First-principles data

With DFT-r2SCAN, we obtain for CsRb2YNb2O8 in P-3m1 a formation energy from the elements of -2.85 eV per atom.

With DFT-r2SCAN, we obtain for KY3ThCoNi2C9 in Pmn21 a G of 44 GPa and a Young's modulus (Y) of 116 GPa.

With r²SCAN+rVV10 with HSE06 band edges, we obtain for B6As(10-11) deposited on MgS(100) a VBO (B6As relative to MgS) of 1.10 eV and a CBO (B6As relative to MgS) of 0.656 eV.

Calculations on Ti5Al2C3(0001)/MgO(100) with r²SCAN+rVV10 yield a shortest interatomic distance across the interface of 2.10 Å and a potential step due to the interface dipole of 3.05 eV.

Calculations on t-ZrO2(101)/GaGeTe(0001) with r²SCAN+rVV10 yield a work of interfacial separation of 0.333 J/m^2, a shortest interatomic distance across the interface of 3.27 Å and a potential step due to the interface dipole of 0.628 eV.

With a dielectric-dependent hybrid+SOC, we obtain for PbHf0.5Ge0.5O3/NaSbO3 on LSAT(001) a VBO (PbHf0.5Ge0.5O3 relative to NaSbO3) of 1.80 eV, a calculated Eg(PbHf0.5Ge0.5O3) of 3.13 eV and a calculated Eg(NaSbO3) of 3.63 eV.

With r²SCAN+rVV10, we obtain for Zr3Al3C5(0001)/ZnO(11-20), lattice match 3 (remark: this method failed a lab check: work of separation) a work of interfacial separation of 2.77 J/m^2.

With r²SCAN+rVV10 with HSE06 band edges, we obtain for TiO2(110) [P42/mnm] deposited on In4Sn3O12(01-1) a VBO (TiO2 relative to In4Sn3O12) of 0.162 eV and a CBO (TiO2 relative to In4Sn3O12) of 0.756 eV.

Calculations on cubic CuI(100)/AuI(001) with r²SCAN+rVV10 yield a work of interfacial separation of 0.270 J/m^2, a shortest interatomic distance across the interface of 2.73 Å and a potential step due to the interface dipole of 1.49 eV.

With r²SCAN+rVV10 with HSE06 band edges, we obtain for TiO2(101) [I41/amd] deposited on Au2O3(010) a VBO (TiO2 relative to Au2O3) of -0.898 eV and a CBO (TiO2 relative to Au2O3) of 0.194 eV.

With HSE06+SOC, we obtain for In0.25Ga0.75As/In0.625Al0.375P on In0.25Ga0.75As(001) a VBO (In0.25Ga0.75As relative to In0.625Al0.375P) of 0.638 eV and a calculated Eg(In0.25Ga0.75As) of 0.883 eV.

Calculations on F-43m ZnSe(110) on P63/mmc WS2(0001) with r²SCAN+rVV10 yield a work of interfacial separation of 0.232 J/m^2, a shortest interatomic distance across the interface of 3.42 Å and a potential step due to the interface dipole of 0.00670 eV.